Calculated properties

trigonal palladium chromium selenide PdCrSe3 (space group P3, no. 143) was studied in r2SCAN+rVV10 (remark: the magnetic order is undecided), where its maximum atomic magnetic moment μ_max equals 2.98 μ_B, its saturation magnetization equals 0.35 T, its absolute DOS spin polarization at EF equals 81 % and its FM stabilisation energy against the most favourable competing order equals 1.7 meV per magnetic atom.
Within r2SCAN+rVV10, trigonal MnWSiS6 (space group P3m1, no. 156) is found to have a maximum atomic magnetic moment μ_max of 2.82 μ_B, a saturation magnetization of 0.00 T and a FM stabilisation energy against the most favourable competing order of -27 meV per magnetic atom.
Within r2SCAN+U, monoclinic NiTeO4 (space group P21/c, no. 14) is found to have a maximum atomic magnetic moment μ_max of 1.71 μ_B, a saturation magnetization of 0.00 T and a FM stabilisation energy against the most favourable competing order of -16 meV per magnetic atom.
Within r2SCAN+rVV10, monoclinic manganese platinum arsenide Mn5PtAs2 (space group P21/m, no. 11) is found to have a maximum atomic magnetic moment μ_max of 3.87 μ_B, a saturation magnetization of 0.00 T, an absolute DOS spin polarization at EF of 0.00 % and a FM stabilisation energy against the most favourable competing order of -84 meV per magnetic atom.
triclinic iron niobium oxide FeNb5O14 (space group P-1, no. 2) was studied in r²SCAN, where its maximum atomic magnetic moment μ_max equals 3.53 μ_B, its saturation magnetization equals 0.00 T and its FM stabilisation energy against the most favourable competing order equals -349 meV per magnetic atom.
Within r2SCAN+U, cubic calcium copper rhenium oxide CaCu3Re4O12 (space group Im-3, no. 204) is found to have a maximum atomic magnetic moment μ_max of 1.06 μ_B, a saturation magnetization of 0.00 T and a FM stabilisation energy against the most favourable competing order of -152 meV per magnetic atom.
trigonal cobalt titanium sulfide Co3TiS5 (space group P-3m1, no. 164) was studied in r2SCAN+rVV10 (remark: the magnetic order is undecided), where its maximum atomic magnetic moment μ_max equals 2.10 μ_B, its saturation magnetization equals 0.05 T, its absolute DOS spin polarization at EF equals 47 % and its FM stabilisation energy against the most favourable competing order equals -12 meV per magnetic atom.
Within r2SCAN+rVV10, Fe2Au5As3 (space group P21/c) (remark: the magnetic order is undecided) is found to have a maximum atomic magnetic moment μ_max of 1.55 μ_B, a saturation magnetization of 0.00 T, an absolute DOS spin polarization at EF of 0.00 % and a FM stabilisation energy against the most favourable competing order of -25 meV per magnetic atom.
Within r²SCAN, tetragonal intermetallic MgMn2Ga (space group I4/mmm, no. 139) is found to have a maximum atomic magnetic moment μ_max of 3.84 μ_B, a saturation magnetization of 0.00 T, an absolute DOS spin polarization at EF of 0.00 % and a FM stabilisation energy against the most favourable competing order of -12 meV per magnetic atom.
monoclinic cesium bismuth iron oxide CsBi5Fe6O17 (space group C2, no. 5) was studied in r2SCAN+rVV10, where its maximum atomic magnetic moment μ_max equals 3.58 μ_B, its saturation magnetization equals 0.00 T and its FM stabilisation energy against the most favourable competing order equals -325 meV per magnetic atom.
ScMn2Al (space group I4/mmm) was studied in r²SCAN, where its maximum atomic magnetic moment μ_max equals 3.67 μ_B, its saturation magnetization equals 0.00 T, its absolute DOS spin polarization at EF equals 0.00 % and its FM stabilisation energy against the most favourable competing order equals -96 meV per magnetic atom.
Within r²SCAN, tetragonal manganese nickel arsenide Mn2NiAs2 (space group P-4m2, no. 115) is found to have a maximum atomic magnetic moment μ_max of 3.81 μ_B, a saturation magnetization of 0.00 T, an absolute DOS spin polarization at EF of 0.00 % and a FM stabilisation energy against the most favourable competing order of -21 meV per magnetic atom.
Within r2SCAN+U, MnCrO2 (space group I-42d) is found to have a maximum atomic magnetic moment μ_max of 4.04 μ_B, a saturation magnetization of 0.00 T and a FM stabilisation energy against the most favourable competing order of -121 meV per magnetic atom.
tetragonal gadolinium copper oxide GdCu3O3 (space group P-4, no. 81) was studied in r²SCAN, where its maximum atomic magnetic moment μ_max equals 6.81 μ_B, its saturation magnetization equals 0.00 T and its FM stabilisation energy against the most favourable competing order equals -4 meV per magnetic atom.
tetragonal nickel scandium selenide NiScSe (space group I4/mmm, no. 139) was studied in r2SCAN+rVV10, where its maximum atomic magnetic moment μ_max equals 0.69 μ_B, its saturation magnetization equals 0.00 T and its FM stabilisation energy against the most favourable competing order equals -67 meV per magnetic atom.
Within r²SCAN, monoclinic calcium molybdenum oxide Ca3MoO5 (space group C2/c, no. 15) is found to have a maximum atomic magnetic moment μ_max of 0.99 μ_B, a saturation magnetization of 0.00 T and a FM stabilisation energy against the most favourable competing order of -54 meV per magnetic atom.
Cu2NiV2O8 (space group C2/m) was studied in r2SCAN+U, where its maximum atomic magnetic moment μ_max equals 1.69 μ_B, its saturation magnetization equals 0.00 T and its FM stabilisation energy against the most favourable competing order equals -7 meV per magnetic atom.
trigonal intermetallic Y5Fe2Ni (space group P3m1, no. 156) was studied in r²SCAN, where its maximum atomic magnetic moment μ_max equals 1.81 μ_B, its saturation magnetization equals 0.18 T, its absolute DOS spin polarization at EF equals 24 % and its FM stabilisation energy against the most favourable competing order equals 8 meV per magnetic atom.
monoclinic Fe2ScSbS5 (space group P21/c, no. 14) was studied in r2SCAN+rVV10, where its maximum atomic magnetic moment μ_max equals 3.39 μ_B, its saturation magnetization equals 0.00 T and its FM stabilisation energy against the most favourable competing order equals -63 meV per magnetic atom.
rhombohedral magnesium tantalum nitride Mg3Ta2N4 (space group R-3m, no. 166) was studied in r²SCAN (remark: the magnetic order is undecided), where its maximum atomic magnetic moment μ_max equals 0.09 μ_B, its saturation magnetization equals 0.06 T and its absolute DOS spin polarization at EF equals 39 %.
Within r2SCAN+U, monoclinic SrCoO(AsO4) (space group C2/c, no. 15) is found to have a maximum atomic magnetic moment μ_max of 2.83 μ_B, a saturation magnetization of 0.00 T and a FM stabilisation energy against the most favourable competing order of -201 meV per magnetic atom.
triclinic molybdenum oxide Mo2O5 (space group P-1, no. 2) was studied in r2SCAN+U, where its maximum atomic magnetic moment μ_max equals 1.50 μ_B, its saturation magnetization equals 0.00 T and its FM stabilisation energy against the most favourable competing order equals -5.3 meV per magnetic atom.
CuTiO3 (space group Cc) was studied in r2SCAN+U, where its maximum atomic magnetic moment μ_max equals 0.64 μ_B, its saturation magnetization equals 0.00 T and its FM stabilisation energy against the most favourable competing order equals -14 meV per magnetic atom.
CrTiF7 (space group C2221) was studied in r2SCAN+U+rVV10, where its maximum atomic magnetic moment μ_max equals 2.40 μ_B, its saturation magnetization equals 0.00 T and its FM stabilisation energy against the most favourable competing order equals -3.9 meV per magnetic atom.
trigonal intermetallic Sc2Re (space group P-3, no. 147) was studied in r²SCAN (remark: the magnetic order is undecided), where its maximum atomic magnetic moment μ_max equals 0.45 μ_B, its saturation magnetization equals 0.12 T, its absolute DOS spin polarization at EF equals 8 % and its FM stabilisation energy against the most favourable competing order equals 0.0 meV per magnetic atom.
Within r²SCAN, Sr2CrMn2P2O2 (space group I4/mmm) is found to have a maximum atomic magnetic moment μ_max of 3.68 μ_B, a saturation magnetization of 0.00 T and a FM stabilisation energy against the most favourable competing order of -379 meV per magnetic atom.
Within r2SCAN+U+rVV10, triclinic MnNbP2O6 (space group P1, no. 1) (remark: the magnetic order is undecided) is found to have a maximum atomic magnetic moment μ_max of 4.23 μ_B, a saturation magnetization of 0.13 T, an absolute DOS spin polarization at EF of 10 % and a FM stabilisation energy against the most favourable competing order of -7 meV per magnetic atom.
Within r2SCAN+U, orthorhombic manganese technetium fluoride MnTcF6 (space group Pmn21, no. 31) is found to have a maximum atomic magnetic moment μ_max of 4.10 μ_B, a saturation magnetization of 0.00 T and a FM stabilisation energy against the most favourable competing order of -35.5 meV per magnetic atom.
Within r²SCAN, monoclinic nickel palladium antimonide Ni2Pd6Sb (space group C2/m, no. 12) (remark: the magnetic order is undecided) is found to have a maximum atomic magnetic moment μ_max of 1.01 μ_B, a saturation magnetization of 0.00 T, an absolute DOS spin polarization at EF of 0.00 % and a FM stabilisation energy against the most favourable competing order of -3.6 meV per magnetic atom.
orthorhombic manganese tantalum niobium sulfide MnTaNb2S6 (space group Cmcm, no. 63) was studied in r2SCAN+rVV10, where its maximum atomic magnetic moment μ_max equals 4.03 μ_B, its saturation magnetization equals 0.00 T, its absolute DOS spin polarization at EF equals 0.00 % and its FM stabilisation energy against the most favourable competing order equals -30 meV per magnetic atom.
hexagonal cobalt molybdenum nitride CoMoN2 (space group P63/mmc, no. 194) was studied in r²SCAN, where its maximum atomic magnetic moment μ_max equals 2.26 μ_B, its saturation magnetization equals 0.00 T and its FM stabilisation energy against the most favourable competing order equals -79 meV per magnetic atom.
Within r²SCAN, Er4Mn3Ni13B4 (space group Amm2) (remark: 4f moments left out) is found to have a maximum atomic magnetic moment μ_max of 3.36 μ_B, a saturation magnetization of 0.00 T, an absolute DOS spin polarization at EF of 0.00 % and a FM stabilisation energy against the most favourable competing order of -77 meV per magnetic atom.